DFT results

We ran PBEsol on orthorhombic HfZrO3S (space group Pmm2) (remark: doubtful) and found that its hole mass (harmonic mean over directions) is 1.151 m_e.